With r2SCAN+rVV10, we obtain for the (031) surface of Bi2Sb (Imma) an E_vac − E_F of 4.29 eV.
Calculations on YSnGeSi6O(01-18) (R-3m, No. 166) with r2SCAN meta-GGA yield an E_vac − E_F of 4.13 eV.
With r2SCAN meta-GGA, we obtain for the (201) surface of RbAg2Au3 (Cmmm) an E_vac − E_F of 3.58 eV.
With r2SCAN meta-GGA, we obtain for Ni2B(111) (Fm-3m, No. 225) (spin-paired calculation) an E_vac − E_F of 4.63 eV.